First-principles data

Crystal; Symmetry; Method; Heat of formation [eV/atom]
YNiAl5; Cmcm; r2SCAN; -0.28